Computed values

[DFT-r2SCAN] Ge2CO6 [C2]: hole mass (harmonic mean over directions) = 3.617 m_e
[optB88-vdW] Sc2AlN3 [Immm]: hole mass (harmonic mean over directions) = 0.399 m_e
[DFT-PBE] La3Ge2N3O4 [Immm]: hole mass (harmonic mean over directions) = 1.311 m_e
[DFT (LDA)] Mg2ZnO3 [P3m1], +1.6% biaxial strain in the (0001) plane: hole mass (harmonic mean over directions) = 1.086 m_e, energy relative to the unstrained cell = 3.017 meV/atom, mean in-plane stress, positive in tension = 2.497 GPa
[PBE+SOC] WMoSe4, atomically thin sheet, +1% biaxial strain in its plane: hole mass (harmonic mean over directions) = 0.450 m_e
[LAK] LiAlTi2O6 [Pmm2], on the lattice of LiAlZr2O6 (remark: doubtful: the cells may differ in a second way, such as a distortion that only some of them made, so their differences needn't come from the stated change): hole mass (harmonic mean over directions) = 2.063 m_e
[DFT-PBE] In5Al2PAs6 [Imm2], -0.5% biaxial strain in the (001) plane: hole mass (harmonic mean over directions) = 0.071 m_e
[DFT-PBE] rock-salt RbH [Fm-3m], -0.75% biaxial strain in the (001) plane: hole mass (harmonic mean over directions) = 0.941 m_e, energy relative to the unstrained cell = 0.299 meV/atom, mean in-plane stress, positive in tension = -0.213 GPa
[DFT-r2SCAN] cubic perovskite AgTaO3: hole mass (harmonic mean over directions) = 1.614 m_e
[rev-vdW-DF2] AlB3N2As2 [Pmm2], at 6 GPa (remark: doubtful: the gap is so narrow that the bands may be inverted): hole mass (harmonic mean over directions) = 0.335 m_e
[DFT-PBEsol] InAl2GaPAs3 [Pm], +0.5% biaxial strain in the (001) plane (remark: doubtful): hole mass (harmonic mean over directions) = 0.167 m_e
[DFT-PBE] SnGe2SiO8 [P3]: hole mass (harmonic mean over directions) = 2.829 m_e